At the RPBE level, molybdenum at the Σ5 (310)[001] symmetric tilt grain boundary in fcc rhodium (one impurity atom per 0.91 nm²) (remark: the same calculation in r2SCAN missed its lab check) shows a segregation energy from a substitutional site in bulk Rh (negative if bound) (most stable site) of -0.19 eV.